Simulation summary

HISS gives an interfacial N dangling bond backed by three Ga, with F added, in Al2O3/GaN(0001) (1.2 Å deep in GaN, interface 2, N-face (000-1) GaN/Al2O3) (remark: one site in one model; the site was built around H, so may be tight; a lower structure may be missing; the passivant doesn't stay bonded at the defect; the defect moves or rebonds away from this site; its depth differs with its charge; not checked against measurements) a F binding energy at fixed charge state q = -1 (free-atom reference, positive = bound) of 3.23 eV, an energy gain on capture of a neutral F atom from vacuum (Fermi level at the centre of the GaN gap, positive if exothermic) of 3.23 eV and an energy released on binding a free F atom with the Fermi level at the bottom of the GaN conduction band of 5.14 eV. HSE predicts that oxygen vacancy with incorporated fluorine near the interface between amorphous HfO2 and the amorphous Al2O3 beneath it (5.0 angstroms inside the Al2O3 (amorphous) from interface 1) (remark: one site in one model; includes a wider rearrangement of the stack; a lower state of another sort isn't counted; an unsure charge correction; a lower structure may be missing; not checked against measurements) has a binding energy of F relative to a free F atom (positive if bound), Fermi level at the VBM of amorphous HfO2 of 2.99 eV and an Eb(F) at EF = midgap of a-HfO2 (vs. free F atom, Eb > 0 means bound) of 5.77 eV. r²SCAN predicts that an N dangling bond (backed by two Ga and one Al) with added F near the interface of Si3N4 on the polar faces of Al0.25Ga0.75N (1.1 Å into the Al0.25Ga0.75N from interface 2, the N face, (000-1), of Al0.25Ga0.75N against Si3N4) (remark: one site in one model; the site was built around H, so may be tight; a lower structure may be missing; not checked against measurements) has a F binding energy at fixed charge state q = 0 (free-atom reference, positive = bound) of 2.55 eV.